First-principles data

AgTlVF6 in F-43m by DFT (PBEsol) (remark: doubtful: the average over energy may be far from the value at the Fermi level itself, and can even change the other way) => density of states within about 0.2 eV of the Fermi energy 0.915 states/eV per atom